Relaxed structures from a DFT study of an ordered monolayer of the carboxylic acid C8H8O2 (R-COOH → RCOO* + H*, R = benzyl, H* on a surface anion) on bare GaN(10-10)

They can include metastable forms, forms that only their symmetry keeps from distorting, and reference structures, such as a clean host or a free molecule. Many lattices were held, and may come from another functional. Learned potentials proposed many of the starting structures, and made any amorphous part.

A slab (16 C, 24 Ga, 16 H, 24 N and 4 O atoms), relaxed in rev-vdW-DF2 with the first 24 atoms held:
84
Lattice="8.3763 4.5474 0 -2.4687 4.5474 0 0 0 36" pbc="T T F"
N 0.464 2.475 1
N 3.256 3.991 1
N 6.048 5.507 1
Ga 1.319 0.9 1.248
Ga 4.111 2.416 1.248
Ga 6.903 3.932 1.248
Ga -1.228 2.262 1.797
Ga 1.564 3.777 1.797
Ga 4.356 5.293 1.797
N -2.155 3.97 1.881
N 0.637 5.486 1.881
N 3.429 7.002 1.881
N -0.935 1.723 3.729
N 1.857 3.239 3.729
N 4.649 4.754 3.729
Ga -0.011 0.02 3.779
Ga 2.781 1.536 3.779
Ga 5.573 3.052 3.779
Ga 0.163 3.03 4.622
Ga 2.955 4.546 4.622
N -0.769 4.747 4.649
Ga 5.747 6.062 4.622
N 2.023 6.263 4.649
N 4.815 7.778 4.649
Ga 1.401 0.768 6.517
Ga 4.183 2.273 6.518
N 0.46 2.482 6.51
Ga 6.977 3.798 6.507
N 3.242 3.986 6.488
N 6.057 5.517 6.485
Ga 1.555 3.798 7.45
N -2.168 3.993 7.448
Ga 4.344 5.309 7.381
N 0.615 5.511 7.448
Ga 7.139 6.821 7.43
N 3.43 7.03 7.416
N 4.657 4.735 9.207
Ga 0.005 0.013 9.284
Ga 2.858 1.559 9.341
Ga 5.528 3.001 9.291
N 1.864 3.237 9.329
N 7.431 6.257 9.323
Ga 2.945 4.645 10.129
Ga 5.698 6.037 10.138
Ga 0.16 3.045 10.214
N -0.751 4.749 10.167
N 2.042 6.273 10.209
N 4.824 7.756 10.17
H -0.943 5.016 11.146
H 4.697 8.041 11.152
O 5.669 5.254 11.933
O 0.494 2.382 11.972
O 3.59 4.3 11.978
C 4.694 4.625 12.511
O -1.467 3.279 12.628
H 2.093 6.44 12.698
C -0.463 2.592 12.869
H 1.339 4.329 13.713
C 1.783 6.43 13.75
H -0.187 0.791 13.901
C 4.911 4.318 13.973
C -0.182 1.868 14.17
H 5.999 4.332 14.158
C 1.321 5.24 14.315
H 0.878 2.051 14.427
H 5.612 7.494 14.373
C 4.289 3.056 14.512
H 4.513 5.196 14.517
C 6.022 7.186 15.336
C -1.057 2.106 15.381
C 0.872 5.214 15.639
C 3.83 3.029 15.835
H 0.508 4.282 16.079
C 3.356 1.841 16.395
H 3.845 3.949 16.429
H 4.255 7.741 16.446
C 5.264 7.324 16.503
C -0.546 1.712 16.629
H 0.459 1.284 16.681
H 2.999 1.833 17.429
C 5.785 6.93 17.736
C 7.074 6.394 17.794
H 5.189 7.04 18.645
H 7.495 6.074 18.751

A slab (16 C, 24 Ga, 16 H, 24 N and 4 O atoms), relaxed in rev-vdW-DF2 with the first 24 atoms held:
84
Lattice="-8.053 1.5158 0 -0.3234 -6.0632 0 0 0 36" pbc="T T F"
N -2.652 -5.104 1
N -7.912 -2.072 1
N -5.12 -0.557 1
Ga -7.057 -3.647 1.248
Ga -4.265 -2.131 1.248
Ga -1.473 -0.616 1.248
Ga -1.551 -3.802 1.797
Ga -6.812 -0.77 1.797
Ga -4.02 0.746 1.797
N -5.271 -3.609 1.881
N -2.479 -2.093 1.881
N -7.74 0.939 1.881
N -1.259 -4.341 3.729
N -6.519 -1.309 3.729
N -3.727 0.207 3.729
Ga -0.334 -6.043 3.779
Ga -5.595 -3.012 3.779
Ga -2.803 -1.496 3.779
Ga -2.953 -4.549 4.622
N -6.677 -4.348 4.649
N -3.885 -2.832 4.649
Ga -8.214 -1.517 4.622
N -1.093 -1.316 4.649
Ga -5.422 -0.001 4.622
N -2.656 -5.097 6.508
Ga -6.981 -3.787 6.517
Ga -4.192 -2.268 6.51
N -7.919 -2.071 6.486
Ga -1.398 -0.747 6.513
N -5.116 -0.549 6.488
Ga -4.358 -5.3 7.432
Ga -1.551 -3.789 7.431
N -5.273 -3.583 7.43
N -2.489 -2.07 7.442
Ga -6.824 -0.748 7.394
N -7.765 0.967 7.44
N -6.511 -1.323 9.22
Ga -8.318 -4.514 9.332
N -1.244 -4.333 9.316
Ga -5.633 -3.062 9.305
Ga -2.805 -1.504 9.278
N -3.736 0.19 9.317
Ga -5.509 0.068 10.137
Ga -2.96 -4.547 10.191
N -6.673 -4.335 10.224
N -3.881 -2.852 10.157
Ga -8.175 -1.488 10.154
N -1.087 -1.331 10.176
H -3.974 -2.577 11.148
H -1.265 -1.02 11.144
O -2.559 -5.242 11.915
O -5.467 -0.862 11.904
O -7.571 -1.748 11.994
C -6.368 -1.608 12.425
O -2.774 -3.237 12.945
C -2.425 -4.425 12.952
H -6.228 -3.462 13.413
C -5.979 -2.409 13.643
H -4.885 -2.348 13.765
H -1.029 0.017 13.856
C -1.778 -5.079 14.162
H -7.138 0.032 14.277
H -0.961 -4.411 14.474
H -2.931 -1.232 14.736
C -6.679 -1.986 14.918
C -7.199 -0.698 15.092
C -2.742 -5.274 15.31
C -3.096 -0.429 15.463
H -6.351 -3.906 15.855
C -6.761 -2.899 15.978
H -2.411 -3.309 16.138
C -2.947 -4.255 16.248
C -7.797 -0.33 16.3
H -0.162 -0.843 16.417
C -3.954 -0.626 16.548
H -4.476 -1.577 16.662
C -7.348 -2.53 17.189
C -3.805 -4.453 17.332
C -7.869 -1.244 17.353
C -4.148 0.392 17.485
H -7.408 -3.257 18.004
H -3.948 -3.652 18.063
H -0.294 -2.475 18.293
H -4.819 0.232 18.333

A slab (16 C, 24 Ga, 16 H, 24 N and 4 O atoms), relaxed in rev-vdW-DF2 with the first 24 atoms held:
84
Lattice="-8.053 1.5158 0 -0.3234 -6.0632 0 0 0 36" pbc="T T F"
N -2.652 -5.104 1
N -7.912 -2.072 1
N -5.12 -0.557 1
Ga -7.057 -3.647 1.248
Ga -4.265 -2.131 1.248
Ga -1.473 -0.616 1.248
Ga -1.551 -3.802 1.797
Ga -6.812 -0.77 1.797
Ga -4.02 0.746 1.797
N -5.271 -3.609 1.881
N -2.479 -2.093 1.881
N -7.74 0.939 1.881
N -1.259 -4.341 3.729
N -6.519 -1.309 3.729
N -3.727 0.207 3.729
Ga -0.334 -6.043 3.779
Ga -5.595 -3.012 3.779
Ga -2.803 -1.496 3.779
Ga -2.953 -4.549 4.622
N -6.677 -4.348 4.649
N -3.885 -2.832 4.649
Ga -8.214 -1.517 4.622
N -1.093 -1.316 4.649
Ga -5.422 -0.001 4.622
N -2.647 -5.087 6.508
Ga -6.987 -3.78 6.502
Ga -4.182 -2.273 6.52
N -7.928 -2.072 6.485
Ga -1.409 -0.747 6.511
N -5.117 -0.553 6.496
Ga -4.341 -5.304 7.433
N -5.292 -3.599 7.41
Ga -6.833 -0.76 7.393
N -7.757 0.967 7.427
Ga -1.556 -3.77 7.452
N -2.483 -2.055 7.453
N -6.559 -1.331 9.229
Ga -0.344 -6.036 9.256
N -1.244 -4.334 9.339
Ga -5.541 -3.004 9.268
N -3.704 0.2 9.317
Ga -2.837 -1.553 9.352
N -6.664 -4.376 10.118
Ga -5.448 -0.021 10.071
Ga -3.007 -4.449 10.213
N -3.928 -2.823 10.203
N -1.057 -1.31 10.187
Ga -0.161 -3.027 10.276
H -6.803 -4.077 11.093
H -1.266 -1.001 11.148
O -7.091 -2.128 11.919
O -5.441 -0.568 11.919
O -2.624 -5.104 12.058
O -1.563 -3.131 12.156
C -6.011 -1.626 12.373
C -1.963 -4.189 12.708
H -4.453 -2.829 12.976
H -6.104 -4.836 13.085
C -5.258 -2.278 13.509
H -2.208 -0.914 13.777
H -4.761 -1.456 14.04
H -0.54 -4.836 14.058
C -6.389 -4.462 14.069
C -1.557 -4.404 14.153
C -6.007 -3.174 14.456
H -1.398 -3.404 14.582
H -7.119 -0.211 14.597
C -2.408 -0.515 14.775
C -6.79 0.778 14.932
C -2.354 -5.267 15.094
H -3.321 -2.336 15.481
C -3.028 -1.316 15.735
C -6.327 -2.74 15.751
H -6.015 -1.744 16.078
C -7.115 1.221 16.216
C -2.611 -4.793 16.388
C -7.032 -3.571 16.625
H -2.282 -3.788 16.664
H -7.697 0.585 16.888
C -3.291 -0.832 17.018
C -2.919 0.473 17.343
H -7.277 -3.216 17.63
H -3.782 -1.471 17.757
H -3.434 -5.194 18.343

A slab (8 C, 16 Ga, 8 H, 16 N and 2 O atoms), relaxed in rev-vdW-DF2 with the first 16 atoms held:
50
Lattice="5.5842 3.0316 0 -2.4687 4.5474 0 0 0 36" pbc="T T F"
N 0.464 2.475 1
N 3.256 3.991 1
Ga 1.319 0.9 1.248
Ga 4.111 2.416 1.248
Ga -1.228 2.262 1.797
Ga 1.564 3.777 1.797
N -2.155 3.97 1.881
N 0.637 5.486 1.881
N -0.935 1.723 3.729
N 1.857 3.239 3.729
Ga -0.011 0.02 3.779
Ga 2.781 1.536 3.779
Ga 0.163 3.03 4.622
Ga 2.955 4.546 4.622
N -0.769 4.747 4.649
N 2.023 6.263 4.649
Ga 1.386 0.762 6.512
Ga 4.193 2.277 6.519
N 0.449 2.473 6.491
N 3.268 4 6.498
Ga -1.235 2.282 7.447
Ga 1.553 3.794 7.382
N 0.615 5.502 7.417
N -2.161 4.003 7.455
N 1.865 3.222 9.217
Ga 2.843 1.544 9.287
Ga 3.059 7.545 9.342
N -0.924 1.717 9.362
Ga 0.201 3.062 10.139
Ga 2.871 4.615 10.121
N -0.758 4.737 10.182
N 2.004 6.26 10.207
H -0.909 5.026 11.16
O 0.817 2.747 11.993
O 2.794 3.896 11.975
C 1.906 3.187 12.537
H 1.771 6.272 12.672
H -1.504 2.96 13.494
C 2.033 6.651 13.666
C 2.102 2.844 14
C 3.35 6.526 14.111
H 1.554 1.907 14.205
C 3.542 2.761 14.452
H 1.574 3.637 14.564
C -1.856 4.034 15.344
C 3.933 3.308 15.68
H -0.826 3.927 15.699
C 5.253 3.188 16.125
H 3.201 3.846 16.29
H -0.042 0.591 17.085

A slab (8 C, 16 Ga, 8 H, 16 N and 2 O atoms), relaxed in rev-vdW-DF2 with the first 16 atoms held:
50
Lattice="0.3234 6.0632 0 -5.2608 3.0316 0 0 0 36" pbc="T T F"
N -4.797 5.507 1
N -2.005 7.022 1
Ga -3.942 3.932 1.248
Ga -1.15 5.448 1.248
Ga -1.228 2.262 1.797
Ga -3.697 6.809 1.797
N -2.155 3.97 1.881
N -4.624 8.518 1.881
N -0.935 1.723 3.729
N -3.404 6.27 3.729
Ga -0.011 0.02 3.779
Ga -2.48 4.567 3.779
N -3.561 3.231 4.649
N -0.769 4.747 4.649
Ga -5.098 6.062 4.622
Ga -2.306 7.578 4.622
Ga -3.87 3.798 6.514
Ga -1.074 5.305 6.518
N -4.806 5.511 6.495
N -1.997 7.027 6.493
Ga -1.234 2.273 7.438
N -2.173 3.981 7.433
Ga -3.707 6.835 7.393
N -4.636 8.556 7.442
N -3.394 6.254 9.224
Ga -2.418 4.566 9.301
Ga 0.269 6.037 9.33
N -0.928 1.718 9.355
Ga 0.149 3.144 10.126
Ga -2.344 7.564 10.145
N -3.553 3.216 10.168
N -0.784 4.755 10.23
H -3.723 3.513 11.139
O -4.349 5.663 11.911
O -2.484 6.981 12.02
C -3.28 6.086 12.475
H -0.468 4.976 12.85
H -3.034 4.355 13.62
C -2.971 5.441 13.81
C -0.451 5.414 13.855
H -3.887 2.302 14.043
H -3.827 5.659 14.471
C -1.662 5.772 14.468
C -4.504 8.656 14.519
C -1.635 6.367 15.734
C -4.808 3.178 15.79
H -2.577 6.649 16.215
H -3.856 3.343 16.302
C -0.745 0.527 16.393
H -0.74 0.991 17.382

A slab (8 C, 16 Ga, 8 H, 16 N and 2 O atoms), relaxed in rev-vdW-DF2 with the first 16 atoms held:
50
Lattice="0.3234 6.0632 0 -5.2608 3.0316 0 0 0 36" pbc="T T F"
N -4.797 5.507 1
N -2.005 7.022 1
Ga -3.942 3.932 1.248
Ga -1.15 5.448 1.248
Ga -1.228 2.262 1.797
Ga -3.697 6.809 1.797
N -2.155 3.97 1.881
N -4.624 8.518 1.881
N -0.935 1.723 3.729
N -3.404 6.27 3.729
Ga -0.011 0.02 3.779
Ga -2.48 4.567 3.779
N -3.561 3.231 4.649
N -0.769 4.747 4.649
Ga -5.098 6.062 4.622
Ga -2.306 7.578 4.622
Ga -3.867 3.789 6.518
Ga -1.078 5.312 6.515
N -4.79 5.512 6.496
N -2.013 7.026 6.494
Ga -1.24 2.287 7.394
N -2.169 4.007 7.444
Ga -3.699 6.821 7.438
N -4.641 8.528 7.432
N -0.927 1.705 9.225
Ga -5.211 3.048 9.3
Ga -2.525 4.518 9.334
N -3.391 6.267 9.355
Ga -2.639 1.629 10.139
Ga 0.125 3.023 10.13
N -3.579 3.235 10.237
N -0.763 4.733 10.163
H -0.933 5.013 11.139
O -1.829 1.079 11.927
O 0.012 2.429 11.986
C -0.708 1.455 12.41
H -4.579 3.081 13.03
C -0.095 0.657 13.539
H -4.785 4.393 14.17
H -4.675 7.146 14.181
C -0.686 5.849 14.361
C -0.32 4.526 14.636
H -2.183 7.374 14.704
C -1.87 6.35 14.924
C -1.102 3.728 15.476
H -0.797 2.702 15.694
C -2.653 5.553 15.76
C -2.27 4.239 16.043
H -3.562 5.966 16.204
H -2.879 3.616 16.703

A slab (16 C, 40 Ga, 16 H, 40 N and 4 O atoms), relaxed in rev-vdW-DF2 with the first 40 atoms held:
116
Lattice="-2.1454 10.6106 0 -8.053 1.5158 0 0 0 36" pbc="T T F"
N -2.328 0.959 1
N -7.589 3.991 1
N -4.797 5.507 1
N -2.005 7.022 1
N -7.266 10.054 1
Ga -6.734 2.416 1.248
Ga -3.942 3.932 1.248
Ga -1.15 5.448 1.248
Ga -6.411 8.479 1.248
Ga -3.619 9.995 1.248
Ga -1.228 2.262 1.797
Ga -6.489 5.293 1.797
Ga -3.697 6.809 1.797
Ga -8.957 9.841 1.797
Ga -6.165 11.357 1.797
N -4.948 2.455 1.881
N -2.155 3.97 1.881
N -7.416 7.002 1.881
N -4.624 8.518 1.881
N -9.885 11.549 1.881
N -0.935 1.723 3.729
N -6.196 4.754 3.729
N -3.404 6.27 3.729
N -8.665 9.302 3.729
N -5.873 10.818 3.729
Ga -0.011 0.02 3.779
Ga -5.272 3.052 3.779
Ga -2.48 4.567 3.779
Ga -7.74 7.599 3.779
Ga -4.948 9.115 3.779
Ga -2.63 1.514 4.622
N -6.354 1.715 4.649
N -3.561 3.231 4.649
Ga -7.89 4.546 4.622
Ga -5.098 6.062 4.622
N -8.822 6.263 4.649
Ga -2.306 7.578 4.622
N -6.03 7.778 4.649
N -3.238 9.294 4.649
Ga -7.567 10.609 4.622
N -2.312 0.965 6.493
Ga -6.67 2.285 6.508
Ga -3.856 3.791 6.523
N -7.606 3.995 6.49
Ga -1.079 5.302 6.526
N -4.794 5.508 6.491
N -2.004 7.03 6.518
Ga -6.338 8.34 6.511
Ga -3.535 9.853 6.521
N -7.273 10.052 6.488
Ga -4.026 0.767 7.375
Ga -1.242 2.294 7.446
N -4.972 2.467 7.409
Ga -6.507 5.314 7.386
Ga -3.707 6.81 7.429
N -7.426 7.038 7.438
N -4.639 8.525 7.425
Ga -8.959 9.869 7.427
N -2.172 4.006 7.454
N -9.888 11.583 7.454
N -6.206 4.729 9.218
N -5.851 10.804 9.207
N -0.924 1.718 9.345
Ga -5.21 3.058 9.273
Ga -7.792 7.533 9.322
Ga -4.893 9.115 9.285
Ga -2.191 10.601 9.339
Ga -2.452 4.523 9.413
N -3.409 6.249 9.352
N -8.637 9.298 9.351
Ga -2.707 1.606 10.099
Ga -7.921 4.655 10.128
Ga -5.151 6.03 10.128
Ga -2.377 7.704 10.054
Ga -7.505 10.642 10.131
N -6.328 1.691 10.179
N -3.593 3.239 10.202
N -6.02 7.758 10.156
N -3.255 9.306 10.2
N -8.823 6.278 10.257
H -6.488 2.01 11.144
H -6.174 8.04 11.133
O -2.699 0.861 11.946
O -7.204 4.088 11.941
O -6.755 10.217 11.946
O -5.358 5.431 12.006
C -5.636 10.622 12.449
C -6.168 4.58 12.509
H -3.723 3.173 12.603
H -2.872 6.057 12.827
H -8.717 8.738 12.792
C -2.816 7.133 13.01
C -1.578 7.787 12.993
H -4.936 7.331 13.339
C -3.977 7.854 13.31
C -9.57 10.674 13.279
H -8.601 11.179 13.288
H -1.379 3.135 13.362
C -2.681 9.875 13.541
C -3.474 3.581 13.59
C -3.924 9.225 13.561
H -0.491 0.343 13.719
C -5.205 10.007 13.772
C -5.909 4.132 13.94
H -6.337 3.12 14.046
C -2.141 3.583 14.005
H -6.008 9.363 14.155
C -4.467 4.171 14.384
H -5.04 10.84 14.476
H -6.53 4.785 14.581
C -1.788 4.182 15.218
H -8.797 5.708 15.545
C -4.103 4.773 15.593
C -2.77 4.779 16.01
H -4.868 5.247 16.216
H -2.498 5.26 16.953

A slab (16 C, 40 Ga, 16 H, 40 N and 4 O atoms), relaxed in rev-vdW-DF2 with the first 40 atoms held:
116
Lattice="-13.6372 -1.5158 0 -0.3234 -6.0632 0 0 0 36" pbc="T T F"
N -5.444 -6.62 1
N -13.497 -5.104 1
N -2.652 -5.104 1
N -10.705 -3.588 1
N -7.912 -2.072 1
Ga -12.642 -6.679 1.248
Ga -9.85 -5.163 1.248
Ga -7.057 -3.647 1.248
Ga -4.265 -2.131 1.248
Ga -1.473 -0.616 1.248
Ga -4.343 -5.317 1.797
Ga -12.396 -3.802 1.797
Ga -1.551 -3.802 1.797
Ga -9.604 -2.286 1.797
Ga -6.812 -0.77 1.797
N -10.855 -6.64 1.881
N -8.063 -5.125 1.881
N -5.271 -3.609 1.881
N -13.324 -2.093 1.881
N -2.479 -2.093 1.881
N -4.051 -5.856 3.729
N -12.104 -4.341 3.729
N -1.259 -4.341 3.729
N -9.312 -2.825 3.729
N -6.519 -1.309 3.729
Ga -11.179 -6.043 3.779
Ga -0.334 -6.043 3.779
Ga -8.387 -4.527 3.779
Ga -5.595 -3.012 3.779
Ga -2.803 -1.496 3.779
N -12.261 -7.38 4.649
Ga -5.745 -6.065 4.622
N -9.469 -5.864 4.649
Ga -2.953 -4.549 4.622
N -6.677 -4.348 4.649
Ga -11.006 -3.033 4.622
Ga -0.161 -3.033 4.622
N -3.885 -2.832 4.649
Ga -8.214 -1.517 4.622
N -1.093 -1.316 4.649
Ga -12.562 -6.821 6.511
N -5.444 -6.609 6.492
Ga -9.758 -5.299 6.526
N -13.497 -5.106 6.489
N -2.664 -5.112 6.488
Ga -6.981 -3.785 6.526
N -10.703 -3.582 6.513
Ga -4.2 -2.263 6.515
N -7.913 -2.064 6.493
Ga -1.404 -0.758 6.511
Ga -7.152 -6.791 7.409
N -10.872 -6.62 7.433
Ga -4.359 -5.303 7.433
Ga -12.41 -3.794 7.407
Ga -1.576 -3.784 7.378
N -5.27 -3.583 7.438
Ga -9.594 -2.266 7.431
N -13.328 -2.079 7.42
N -2.503 -2.067 7.437
N -8.081 -5.075 7.454
N -1.265 -4.378 9.207
N -6.511 -1.316 9.233
Ga -11.09 -6.034 9.301
N -4.049 -5.874 9.338
N -12.118 -4.367 9.325
Ga -5.65 -3.055 9.309
Ga -2.747 -1.492 9.323
Ga -0.057 -0.048 9.281
Ga -8.347 -4.539 9.416
N -9.279 -2.797 9.355
N -12.257 -7.387 10.133
Ga -5.827 -5.988 10.131
Ga -2.942 -4.529 10.123
Ga -11.019 -3 10.064
Ga -0.268 -2.983 10.084
N -6.659 -4.331 10.25
N -3.875 -2.852 10.165
Ga -8.215 -1.351 10.152
N -1.089 -1.322 10.224
N -9.494 -5.809 10.25
H -12.414 -7.088 11.104
H -4.015 -2.542 11.136
O -0.236 -4.031 11.862
O -5.387 -0.867 11.917
O -2.363 -4.84 11.994
O -7.503 -1.723 11.991
H -11.404 -4.654 12.312
C -1.15 -4.753 12.387
C -6.312 -1.589 12.426
C -11.446 -3.612 12.642
H -9.289 -3.356 12.562
H -13.606 -3.561 12.823
C -10.249 -2.891 12.801
C -12.676 -3.012 12.962
H -5.837 -3.455 13.244
C -10.297 -1.583 13.305
H -9.695 -7.082 13.425
C -12.728 -1.697 13.426
C -11.846 -7.065 13.625
C -0.753 -5.571 13.616
C -5.967 -2.43 13.645
H -1.227 -0.237 13.812
H -11.877 -6.046 14.018
H -3.633 -3.794 14.043
H -6.867 -2.469 14.281
C -4.76 -1.994 14.431
H -0.713 -4.868 14.467
C -3.642 -2.827 14.554
H -5.939 -6.15 14.983
C -4.752 -0.752 15.082
C -2.55 -2.435 15.335
H -1.688 -3.099 15.441
C -3.986 -6.421 15.858
C -2.56 -1.205 15.993
H -4 -5.452 16.363
H -1.71 -0.906 16.612

A slab (16 C, 40 Ga, 16 H, 40 N and 4 O atoms), relaxed in rev-vdW-DF2 with the first 40 atoms held:
116
Lattice="-2.1454 10.6106 0 -8.053 1.5158 0 0 0 36" pbc="T T F"
N -2.328 0.959 1
N -7.589 3.991 1
N -4.797 5.507 1
N -2.005 7.022 1
N -7.266 10.054 1
Ga -6.734 2.416 1.248
Ga -3.942 3.932 1.248
Ga -1.15 5.448 1.248
Ga -6.411 8.479 1.248
Ga -3.619 9.995 1.248
Ga -1.228 2.262 1.797
Ga -6.489 5.293 1.797
Ga -3.697 6.809 1.797
Ga -8.957 9.841 1.797
Ga -6.165 11.357 1.797
N -4.948 2.455 1.881
N -2.155 3.97 1.881
N -7.416 7.002 1.881
N -4.624 8.518 1.881
N -9.885 11.549 1.881
N -0.935 1.723 3.729
N -6.196 4.754 3.729
N -3.404 6.27 3.729
N -8.665 9.302 3.729
N -5.873 10.818 3.729
Ga -0.011 0.02 3.779
Ga -5.272 3.052 3.779
Ga -2.48 4.567 3.779
Ga -7.74 7.599 3.779
Ga -4.948 9.115 3.779
Ga -2.63 1.514 4.622
N -6.354 1.715 4.649
N -3.561 3.231 4.649
Ga -7.89 4.546 4.622
Ga -5.098 6.062 4.622
N -8.822 6.263 4.649
Ga -2.306 7.578 4.622
N -6.03 7.778 4.649
N -3.238 9.294 4.649
Ga -7.567 10.609 4.622
N -2.316 0.967 6.492
Ga -6.662 2.284 6.508
Ga -3.861 3.79 6.519
N -7.601 3.995 6.489
Ga -1.082 5.314 6.517
N -4.791 5.509 6.493
N -2.01 7.033 6.517
Ga -6.334 8.336 6.52
Ga -3.54 9.85 6.524
N -7.274 10.049 6.488
Ga -4.025 0.758 7.387
Ga -1.237 2.284 7.431
N -4.966 2.469 7.419
Ga -6.503 5.316 7.387
Ga -3.719 6.829 7.43
N -7.447 7.026 7.439
N -4.639 8.538 7.425
Ga -8.96 9.869 7.425
N -9.885 11.585 7.442
N -2.162 4.004 7.455
N -6.185 4.736 9.22
N -5.857 10.802 9.215
N -0.923 1.719 9.332
Ga -5.2 3.056 9.289
Ga -2.525 4.51 9.344
Ga -7.673 7.605 9.321
Ga -2.191 10.592 9.32
N -3.407 6.243 9.352
Ga -4.945 9.072 9.35
N -8.644 9.299 9.353
Ga -2.393 7.722 10.022
Ga -2.701 1.578 10.106
Ga -7.859 4.569 10.117
Ga -5.196 6.14 10.125
N -6.336 1.698 10.175
N -3.573 3.223 10.216
N -8.812 6.246 10.193
N -6.04 7.79 10.215
N -3.256 9.317 10.18
Ga -7.504 10.637 10.153
H -6.505 1.987 11.148
H -8.948 6.514 11.178
O -2.65 0.814 11.933
O -7.29 4.17 11.97
O -5.318 5.323 11.98
O -6.823 10.376 11.999
C -6.183 4.567 12.507
C -5.653 10.645 12.454
H -3.763 3.009 12.688
H -2.914 6.043 12.781
H -8.726 8.722 12.855
C -2.844 7.116 12.983
C -1.601 7.76 13.033
H -4.981 7.336 13.191
C -4.014 7.838 13.248
C -9.596 10.638 13.356
H -8.625 11.134 13.409
H -1.417 3.01 13.452
C -3.509 3.493 13.636
C -3.96 9.198 13.554
C -2.712 9.836 13.605
H -0.521 0.295 13.831
C -5.239 9.979 13.758
C -5.938 4.079 13.929
H -6.339 3.052 13.994
C -2.176 3.525 14.049
H -6.056 9.329 14.102
C -4.501 4.143 14.383
H -5.087 10.785 14.497
H -6.585 4.691 14.583
C -1.819 4.22 15.209
C -4.135 4.838 15.54
H -8.829 5.769 15.534
C -2.8 4.879 15.952
H -4.899 5.362 16.122
H -2.527 5.433 16.853
